Computed values

PS in P21/c / r2SCAN+SOC / valence-band spin splitting 0.00 meV / VB spin-splitting coefficient α 0.00 eV Å / conduction-band spin splitting 0.00 meV / linear spin-splitting coefficient of the conduction band 0.00 eV Å
Pt6 Ta1 Zn1 in P4/mmm, #123 / r²SCAN / volume per atom 15.2 Å³/atom
kuramite Cu3SnS4 / r²SCAN / C_abs/V of a small sphere in water (400–700 nm) 10 μm²/μm³ / C_abs/V of a small sphere in water (700–1350 nm) 15 μm²/μm³
ordered Hf0.5Zr0.5O2 in Cmmm, #65 / r²SCAN / 11 component of the elastic stiffness tensor in Voigt notation 446 GPa / 12 component of the elastic stiffness tensor in Voigt notation 22.7 GPa / 13 component of the elastic stiffness tensor in Voigt notation 154 GPa / 22 component of the elastic stiffness tensor in Voigt notation 438 GPa / 23 component of the elastic stiffness tensor in Voigt notation 150 GPa / 33 component of the elastic stiffness tensor in Voigt notation 477 GPa
Ag3 Ta1 Te4 in P-43m, #215 / r2SCAN+rVV10 / principal EFG component V_zz at the Ag site -4.10 ×10²¹ V/m² / (V_xx − V_yy)/V_zz at the Ag site 0.00 / principal EFG component V_zz at the Ta site 0.00 ×10²¹ V/m² / principal EFG component V_zz at the Te site -6.59 ×10²¹ V/m² / (V_xx − V_yy)/V_zz at the Te site 0.00
C7H3N4I in P21, #4 / r2SCAN+rVV10 / ⟨q_Bader⟩(C) 0.32 e / ⟨q_Bader⟩(H) 0.12 e / ⟨q_Bader⟩(N) -0.72 e / ⟨q_Bader⟩(I) 0.31 e
La4 N3 O1 in Cmmm, #65 / r²SCAN / width of the photon-energy range with hyperbolic dispersion 0.00 eV / absorptive part ε_2 of the interband dielectric function averaged from 800 to 2500 nm 0.33
Cu5 Hf1 Pd6 in Cmmm, #65 / r²SCAN / imaginary part of the interband dielectric function at 0.5 eV 55 / imaginary part of the interband dielectric function at 0.75 eV 35 / imaginary part of the interband dielectric function at 1 eV 24 / imaginary part of the interband dielectric function at 1.25 eV 28 / imaginary part of the interband dielectric function at 1.5 eV 26 / imaginary part of the interband dielectric function at 2 eV 24
Pd4 Sb1 Sn3 Sr2 in P-4m2, #115, Sb-121 Mossbauer data / r²SCAN / chemical isomer shift of antimony with respect to InSb 0.19 mm/s / quadrupole coupling eQV_zz at the Sb site 7.96 mm/s / principal EFG component V_zz at the Sb site -18.1 ×10²¹ V/m² / (V_xx − V_yy)/V_zz at the Sb site 0.00
Fe3 Hf1 Ti2 in P4/mmm, #123 / r²SCAN / formation energy from the elements -0.16 eV per atom
Np1 O6 Rb2 Y2 in C2/m, #12 / r2SCAN+U / ⟨q_Bader⟩(Rb) 0.84 e / ⟨q_Bader⟩(Y) 2.18 e / ⟨q_Bader⟩(Np) 2.42 e / ⟨q_Bader⟩(O) -1.41 e
Ga1 Pd3 Si4 Y2 in P-4m2, #115 / r²SCAN (remark: metallic, and in good metals electrons carry most of the heat) / bulk/shear modulus ratio 3.61 / v_l 5.21 km/s / v_t 2.35 km/s / Debye velocity 2.64 km/s / T_Debye 305 K / minimum lattice contribution to the thermal conductivity 0.83 W/(m K)